Calculated properties

| compound | space group | system | functional | remark | result |
|---|---|---|---|---|---|
| Cs4Ag2PBi | Amm2 | neutral Bi vacancy, 32-atom cell | SOGGA | - | calculated largest spacing between adjacent energy levels near the Fermi level 0.778 eV; calculated ε(lowest unoccupied) − ε(highest occupied) 0.000 eV |
| Cs2IrPdO6 | P-3m1 | neutral Cs interstitial, 30-atom cell, from the pure elements | HSE06 | not the ground state; doubtful: it includes the strain energy of another functional's geometry | defect formation enthalpy ΔH$_f$ 0.16 eV |
| W3MoRu12 | Pmm2 | neutral Ru-on-W antisite (site 1 of 3), 32-atom cell | PBEsol | - | electronic density of states near the Fermi level (within about 0.4 eV) 0.906 states/eV per atom |
| tetragonal In$_2$Al$_2$PAs$_3$ | P$\bar{4}$m2 | Te substitutional on P (TeP), 1 of 4 replaced | PBEsol | - | calculated largest spacing between adjacent energy levels near the Fermi level 0.738 eV; calculated ε(lowest unoccupied) − ε(highest occupied) 0.000 eV |
| monoclinic Cs$_2$NH$_5$ (0 1 0) | Cm | slab thickness = 6.6 Å | PET-MAD-S 1.6+D3(BJ) (machine-learned potential) | - | surface energy 0.22 J/m^2 |
| monoclinic Ir$_2$BiAsS$_2$ | P2$_1$ | - | MGGAC | - | hole effective mass (harmonic mean over directions) 0.499 m_e |
| orthorhombic Ti$_3$InO | Cmcm | - | SG4 | - | calculated VBM–CBM gap 0.00 eV |
| tetragonal Zn$_2$SnSiP$_4$ | I$\bar{4}$ | Pb substitutional on Si (PbSi), 1 of 5 replaced | r2SCAN | - | a 5.544 Å; c-axis length 11.02 Å; average distance from the dopant site to its 4 nearest neighbors 2.579 Å; atomic volume change ΔΩ/Ω$_0$ 2.287 % |
| monoclinic Ba$_4$SbBr$_5$ (1 1 0) | C2/m | slab thickness = 4.7 Å | r2SCAN | - | calculated E$_g$^dir 1.313 eV |
| Y4BiTe3 | Cmmm | - | PBEsol | - | E$_f$ -1.29 eV atom⁻¹ |
| monoclinic Hf$_2$TiCu$_4$Si$_4$ | C2/m | neutral Ti-on-Cu antisite defect (TiCu), 33-atom host supercell | PBEsol | - | electronic density of states near the Fermi level (within about 0.4 eV) 0.452 states/eV per atom |
| monoclinic Si$_4$C | C2/m | neutral Si vacancy (VSi) (site 3 of 4), 30-atom host supercell | SCAN+rVV10 | - | electronic density of states near the Fermi level (within about 0.4 eV) 0.172 states/eV per atom |
| CdCN2 | R-3m | (11-20) surface, 5.3 Å film | LDA | doubtful: it includes the strain energy of another functional's geometry | surface energy 0.62 J/m^2 |
| triclinic TlAsS$_2$ | P$\bar{1}$ | nanosheet, 2 monolayers | r2SCAN+rVV10 | - | hole effective mass (harmonic mean over directions) 0.902 m_e |
| orthorhombic NaMg$_2$AlSe$_2$S$_2$ | Fmm2 | - | WC | - | transverse sound velocity v$_t$ of the polycrystalline aggregate 2.047 km s⁻¹; Debye temperature from elastic constants 236.2 K |
| NbNi2Te2Se | P21/m | - | HSE06+D3(BJ) | - | calculated VBM–CBM gap 0.00 eV |